LaCuOSe (P4/nmm)
functional: r2SCAN+D4
theoretical band gap Eg: 1.83 eV
expt.: band gap 2.8 eV (direct)